monoclinic zirconium(IV) oxide (P2$_1$/c, #14), Sr replacing Zr complexed with F replacing O, charge 0, spin 1/2, on the O site with 3 Zr at a mean 2.09 Å, about C1 symmetry, nucleus: Zr with 7 O at 1.99 to 2.37 Å, 2.12 Å from the atom with the most spin by DD-PBE0 on HSE06 geometries (remark: this charge is never the stable one) -> C$_Q$(⁹¹Zr) -44.7 MHz, integrated spin magnetization in the atom's Voronoi volume -0.013 electrons
baddeleyite-type hafnium(IV) oxide, Zr replacing Hf complexed with In replacing Hf, charge 0, spin 1/2, about C1 symmetry, nucleus: Zr with 7 O at 2.02 to 2.27 Å, part of the defect, 3.87 Å from the atom with the most spin by DD-PBE0 on HSE06 geometries -> C$_Q$(⁹¹Zr) -27.5 MHz, integrated spin magnetization in the atom's Voronoi volume -0.001 electrons